Calculated properties

tetragonal AgPd₁₄Sc [P4/mmm], neutral Sc on the Pd site (Sc_Pd) (site 3 of 5), 32-atom supercell, referenced to the pure elements by DFT (PBEsol) => defect formation enthalpy ΔH_f -3.4 eV
orthorhombic In₇NP₃As₃ [Imm2], neutral In-site vacancy (V_In) (site 6 of 7), 28-atom supercell, referenced to the pure elements by PET-OMat-S (machine-learned potential) => defect formation enthalpy ΔH_f 3.8 eV
MoBr3 [Pmmn], neutral Cu interstitial, 32-atom cell, Br-rich by mBEEF (remark: doubtful: it includes the strain energy of another functional's geometry) => defect formation enthalpy ΔH_f 1.9 eV
Ge3Sb2Se2Te4 [Cm], neutral Se-on-Ge antisite (site 2 of 3), 33-atom cell, from the pure elements by SG4 (remark: doubtful: it includes the strain energy of another functional's geometry) => defect formation enthalpy ΔH_f 1.0 eV
V11Fe [C2/m], neutral V vacancy (site 4 of 5), 24-atom cell, Fe-rich by PET-OMat-S (machine-learned potential) => defect formation enthalpy ΔH_f 2.7 eV
monoclinic BiTl₂ScS₄ [P2/m], neutral H at an interstitial site (Hᵢ), 32-atom supercell, referenced to the pure elements by HSE06 hybrid DFT (remark: doubtful: it includes the strain energy of another functional's geometry) => defect formation enthalpy ΔH_f 1.7 eV
tetragonal In₂CuLiSe₄ [I4̄2m], neutral In-site vacancy (V_In), 32-atom supercell, referenced to the pure elements by PBEsol+D3 (remark: doubtful: it includes the strain energy of another functional's geometry) => defect formation enthalpy ΔH_f 4.0 eV
rhombohedral PdTi₂N [R3̄m], neutral Ti on the Pd site (Ti_Pd), 28-atom supercell, referenced to the pure elements by SevenNet-0 (machine-learned potential) => defect formation enthalpy ΔH_f 0.5 eV
Fe3AlN4 [R3m], neutral Fe vacancy (site 1 of 3), 32-atom cell, from the pure elements by DFT (PBEsol) => defect formation enthalpy ΔH_f 2.3 eV
tetragonal Ag₄Pd₂Ba [I4/mmm], neutral Ag-site vacancy (V_Ag), 28-atom supercell, referenced to the pure elements by r2SCAN meta-GGA => defect formation enthalpy ΔH_f 0.3 eV
orthorhombic Mn₂CrC [Cmcm], neutral Mn-site vacancy (V_Mn), 24-atom supercell, referenced to the pure elements by DFT (PBEsol) => defect formation enthalpy ΔH_f 2.3 eV
orthorhombic TaBa₅N₄F₂ [Amm2], neutral Ba-site vacancy (V_Ba) (4-fold site), 36-atom supercell, referenced to the pure elements by DFT (PBEsol) => defect formation enthalpy ΔH_f 0.8 eV
monoclinic Pd₈BaP₂ [C2/m], neutral Pd-site vacancy (V_Pd) (site 3 of 4), 33-atom supercell, referenced to the pure elements by MACE-MPA-0 (machine-learned potential) => defect formation enthalpy ΔH_f 1.2 eV
tetragonal VTi₂CN₂ [I4/mmm], neutral vanadium-site vacancy (v_V), 30-atom supercell, referenced to the pure elements by HSE06 hybrid DFT (remark: doubtful: it includes the strain energy of another functional's geometry) => defect formation enthalpy ΔH_f 3.5 eV
TiNbWRu [Pmmm], neutral Ru-on-W antisite, 32-atom cell, from the pure elements by r2SCAN+SOC => defect formation enthalpy ΔH_f -1.3 eV
tetragonal SnAgY₂ [P4/mmm], neutral Sn-site vacancy (V_Sn), 32-atom supercell, referenced to the pure elements by MACE-MPA-0 (machine-learned potential) => defect formation enthalpy ΔH_f 2.1 eV
rhombohedral AlGa₄In₂As₇ [R3m], neutral In on the Al site (In_Al), 56-atom supercell, referenced to the pure elements by HSE06 hybrid DFT => defect formation enthalpy ΔH_f 0.6 eV
tetragonal HfScSb [P4/nmm], neutral Sb on the Sc site (Sb_Sc), 24-atom supercell, referenced to the pure elements by r2SCAN meta-GGA => defect formation enthalpy ΔH_f 2.9 eV
rhombohedral GaIn₃ScN₅ [R3m], neutral In-site vacancy (V_In) (site 2 of 3), 30-atom supercell, referenced to the pure elements by DFT-LDA (remark: doubtful: it includes the strain energy of another functional's geometry) => defect formation enthalpy ΔH_f 6.8 eV
monoclinic ZnSr₂NSb [P2₁/m], neutral Sb-site vacancy (V_Sb), 30-atom supercell, referenced to the pure elements by r2SCAN meta-GGA => defect formation enthalpy ΔH_f 3.7 eV
rhombohedral Mo₃Se₃I [R3̄], neutral I on the Mo site (I_Mo), 28-atom supercell, referenced to the pure elements by HSE06 hybrid DFT (remark: doubtful: it includes the strain energy of another functional's geometry) => defect formation enthalpy ΔH_f 4.5 eV
hexagonal Ru₃Mo₂W [P6̄m2], neutral Mo-site vacancy (V_Mo), 54-atom supercell, referenced to the pure elements by r2SCAN meta-GGA => defect formation enthalpy ΔH_f 2.5 eV
tetragonal GaPd₂Mn [P4/mmm], neutral Pd on the Mn site (Pd_Mn), 32-atom supercell, referenced to the pure elements by r2SCAN meta-GGA => defect formation enthalpy ΔH_f -0.1 eV
orthorhombic ordered W₀.₅Mo₀.₅Rh [Pmm2], neutral Rh on the Mo site (Rh_Mo), 32-atom supercell, referenced to the pure elements by PET-OMAD-S (machine-learned potential) => defect formation enthalpy ΔH_f -0.2 eV